DFT results

RPBE gives diffusion of the pair of substitutional P and a vacancy on Si sites along the (011) twin boundary in MnP-type NiSi (remark: not checked against measurements) a segregation energy from the same defect in bulk NiSi (negative if bound) of -0.25 eV.